Calculated properties

Task: estimate the rMS-RPBEl result for cubic Ti7FeN2 in Fm-3m (remark: not the ground state).
Answer: computed band gap 0.0 eV

Q: What does r2SCAN meta-GGA give for tetragonal Co2PtNi2Al5 in P4mm (P4mm atomic arrangement with 9% mixed pairs)?
A: The density of states within about 0.4 eV of the Fermi level is 0.448 states/eV per atom.

Q: What does MACE-MPA-0 (machine-learned potential) give for BaSr2Ti3O9 in P4/mmm (+1% biaxial strain in the (100) plane)?
A: The volume is 13 Å³/atom.

Task: estimate the r2SCAN meta-GGA result for LN-type ZnTiO3 (ε = +3.6% along [0001], all other strain components zero).
Answer: computed band gap 3.2 eV
When unstrained ZnTiO3 (R-3) is measured, the band gap is 3.06 eV.

Q: What does EAM (force field) give for orthorhombic CoAgCuAl in Pmmm (remark: doubtful: it relaxed to a cell whose proportions differ from the given one's by over 8%)?
A: The lowest optical phonon at the zone centre (negative if imaginary) is 120.2 cm⁻¹.

Q: What does DFT (PBEsol) give for TiNi4Al5 in P4/mmm?
A: The volume is 13 Å³/atom.

Task: estimate the r2SCAN meta-GGA result for monoclinic Mg2Ge2P3As in Pm (P1 atomic arrangement with 58% mixed pairs).
Answer: density 3.277 g/cm³, mean distance to the nearest neighbour 2.372 Å, lattice constant a 6.853 Å, lattice constant b 8.117 Å, lattice constant c 6.891 Å and β of the conventional cell 107.0 °

Q: What does evGW0@r2SCAN give for NaSnCl3 in Cm?
A: The computed smallest direct gap is 5.513 eV.